Calculated properties

compound & functional & remark & energy change when the adatom swaps with a surface atom [eV] \\
\hline
single ruthenium adatom on Cu(100) whose surface layer is a quarter Mo & DFT (PBEsol) & the added element's arrangement is assumed & -0.913 \\
single ruthenium adatom on Ta(110) whose surface layer is a quarter Ga & r²SCAN+rVV10 & the added element's arrangement is assumed & -0.812 \\
a single Mo adatom on Ru(0001) with Ag in a quarter of its top layer & DFT (PBEsol) & the added element's arrangement is assumed & -1.412 \\